First-principles data

| Crystal | Case | Method | Remark | Result |
|---|---|---|---|---|
| isolated neutral He–Ti atom pair | lowest state identified, spin-unrestricted SCF | scalar-relativistic r²SCAN | - | number of excess majority-spin electrons at a distance of 2 Å 4; number of excess majority-spin electrons at a distance of 2.2 Å 4; number of excess majority-spin electrons at a distance of 2.4 Å 4 |
| isolated neutral N–Xe atom pair | lowest state identified, spin-unrestricted SCF | scalar-relativistic r²SCAN | - | number of excess majority-spin electrons at a distance of 0.5 Å 1; number of excess majority-spin electrons at a distance of 0.6 Å 1; number of excess majority-spin electrons at a distance of 0.7 Å 1; number of excess majority-spin electrons at a distance of 0.8 Å 1; number of excess majority-spin electrons at a distance of 0.9 Å 1; number of excess majority-spin electrons at a distance of 1 Å 1 |
| isolated neutral Al–Cd atom pair | lowest state identified, spin-unrestricted SCF | scalar-relativistic Hartree-Fock | unlike r2SCAN's | number of excess majority-spin electrons at a distance of 1.6 Å 3; number of excess majority-spin electrons at a distance of 1.8 Å 3 |
| isolated neutral Li–Ga atom pair | lowest state identified, spin-unrestricted SCF | scalar-relativistic r²SCAN | - | number of excess majority-spin electrons at a distance of 1.3 Å 2; number of excess majority-spin electrons at a distance of 1.4 Å 2; number of excess majority-spin electrons at a distance of 1.5 Å 2; number of excess majority-spin electrons at a distance of 1.6 Å 2; number of excess majority-spin electrons at a distance of 1.8 Å 2; number of excess majority-spin electrons at a distance of 2 Å 2 |